Calculated properties

We ran DFT (r2SCAN) on tetragonal Mo2Rh (I4/mmm) and found that its width of hyperbolic range is 0.00 eV and its mean interband ε2 from 800 to 2500 nm is 54.